Simulation summary

At the MACE-MPA-0 (machine-learned potential) level, Ni3AuSn3 [Cm, #8] (remark: without LO-TO splitting) shows a top zone-centre optical mode of 221 1/cm.

At the r2SCAN meta-GGA level, In4NPSb2 [R3m, #160] shows a lattice parameter a of 4.235 Å, a c of 42.44 Å, a D_calc of 5.650 g/cm3, an average nearest-neighbour interatomic distance of 2.509 Å, a smallest first-neighbour distance of nitrogen of 2.161 Å and a distance from nitrogen to the furthest atom in its first coordination sphere of 2.161 Å.

At the r2SCAN meta-GGA level, K2NiF4-type Ba2ZrO4 shows a bulk elastic modulus of 117 GPa.

According to PET-OMat-S (machine-learned potential), Hf3Ru4Al [R-3m, #166] has a C44 of 101.8 GPa, a Poisson's ratio from the Hill-averaged bulk and shear moduli of 0.294, a longitudinal acoustic velocity (polycrystalline average) of 5.083 km/s, a transverse acoustic velocity vT in polycrystalline form of 2.745 km/s and a Debye temperature ΘD from the average sound velocity of 360.6 K.

At the r2SCAN meta-GGA level, Pb2SiGe2 [Cm, #8] (ε = +2% along [100], all other strain components zero) shows an average nearest-neighbour interatomic distance of 2.560 Å, a smallest first-neighbour distance of germanium of 2.425 Å and a distance from germanium to the furthest atom in its first coordination sphere of 2.826 Å.

At the MACE-MPA-0 (machine-learned potential) level, ordered Al0.5Ga0.5 [R-3m, #166] (biaxial ε∥ = -1.5%, (0001) plane) shows a volume of 17.1 Å3/atom.

At the r²SCAN+SOC level, K2IrCl2Br4 [I4/mmm, #139] shows a mean density of states in a window of roughly ±0.2 eV centred on EF of 0.231 states/eV per atom, a maximum site-projected spin moment of 0.344 Bohr magnetons and a largest magnitude of the atomic orbital moment μL of 0.413 Bohr magnetons.

According to r2SCAN meta-GGA, Mo3Pt5 [Pbam, #55] has an enthalpy of formation of -0.23 eV/atom.

At the HSE06 hybrid DFT level, Zr3O [R-3c, #167] (+1.5% uniaxial strain parallel to [11-20]) shows a mean density of states in a window of roughly ±0.2 eV centred on EF of 0.264 states/eV per atom, a strain energy of 2.078 meV/atom and a uniaxial stress (+ tensile, − compressive) of 2.534 GPa.

According to DFT-LDA, Au7Ni3 [C2/m, #12] has a mean density of states in a window of roughly ±0.2 eV centred on EF of 0.876 states/eV per atom.

At the GGA-PBEsol level, Ru7Rh2Ni [P3m1, #156] (remark: without LO-TO splitting) shows a top zone-centre optical mode of 275 1/cm.

According to GGA-PBEsol, Ca3Ag2Sn [P4/mmm, #123] (in the unit cell of Ca3Ag2Ga) has a mean density of states in a window of roughly ±0.2 eV centred on EF of 0.495 states/eV per atom.